HISS gives aluminum on the iron site (next to 3 Fe and 5 Si) in trigonal Fe₂Si in No. 164 (substitution level 1/24) a DOS near EF (about ±0.4 eV) of 0.229 states/eV per atom, a spin polarization ratio near the Fermi energy of -27.06 %, a net μ_spin per cell of 53.48 μ_B and a largest on-site spin moment of 3.057 μ_B.

HSE gives VAu in P4/nmm a DOS near EF (about ±0.4 eV) of 0.707 states/eV per atom.

GGA-PBEsol predicts that hafnium on the niobium site (next to 1 C and 5 N) in tetragonal ZrNbCN in No. 99 (12.5% Hf substitution) has a DOS near EF (about ±0.4 eV) of 0.342 states/eV per atom.

r²SCAN gives zinc on the palladium site (5-fold site) in orthorhombic Ca₂Pd₃AgSb₄ in No. 21 (substitution level 1/9) a DOS near EF (about ±0.4 eV) of 0.363 states/eV per atom.

HSE gives trigonal Nb₂Pt₃S₆Se₄ in No. 156 a DOS near EF (about ±0.4 eV) of 0.225 states/eV per atom.

MVS predicts that vanadium on the hafnium site (site 1 of 4) in trigonal TiHf₄NbC₆ in No. 156 (substitution level 1/16) has a DOS near EF (about ±0.4 eV) of 0.192 states/eV per atom.

LDA+SOC gives lutetium on the strontium site in hexagonal SrCuSb in No. 194 (25% Lu substitution) a DOS near EF (about ±0.4 eV) of 0.359 states/eV per atom.

HSE gives a neutral Zn vacancy (site 4 of 4) in SrCa3Zn8 in P3m1 (36-atom cell) a DOS near EF (about ±0.4 eV) of 0.388 states/eV per atom.